Simulation summary

amorphous InGaZnO4, In atom (bonded to 4 O and 1 H; to 5 O without the defect; 1.91 Å from the defect) at an O vacancy holding one H (charge +1; as H on metal; the missing O was bonded to 1 In, 2 Ga and 1 Zn; nearest metals Zn at 2.0 Å, Ga at 2.2 Å, In at 2.3 Å, Zn at 3.3 Å and Ga at 3.4 Å)
functional: DFT-r2SCAN
remark: such values missed their lab check, which had only other elements; a learned potential made the glass; includes a lasting rearrangement of the glass
¹¹⁵In quadrupolar coupling constant C_Q: 132 MHz
electric-field-gradient (EFG) asymmetry η: 0.57